DFT results

CrCoNi2S4 in P-42m by OFR2 (remark: doubtful: it includes the strain energy of another functional's geometry) → mixing enthalpy with respect to P-43m CrNi3S4 and P-43m CrCo3S4 -12.06 meV atom⁻¹